- GeSi2N4 (Pm), uniaxial strain ε = +1.6% along [100]: PET-MAD-S 1.6 (machine-learned potential) volume 11.1 Å³ per atom
- NiSrK2N6O12 (Fm-3), at 4.5 gigapascals: B3LYP largest spin moment on one atom 1.500 μB
- BaAlGeH (P3m1), -1.5% uniaxial strain along [0001]: DFT-r2SCAN energy relative to the unstrained cell 1.163 meV/atom, uniaxial stress, positive in tension -0.979 GPa
- CaMgCuO3 (Imm2), at 8 GPa: rSCAN density of states within about 0.2 eV of the Fermi level 0.112 states/eV per atom